Simulation summary

compound & space group & case & theory & density of electronic states g(E) within roughly 0.4 eV on either side of the Fermi level [states/eV per atom] \\
\hline
As1 B2 Nb5 & Fmmm & neutral boron vacancy, 32 atoms/cell & BEEF-vdW & 0.429 \\
Mo3 Ta8 V1 & I4mm & - & optB88-vdW & 1.103 \\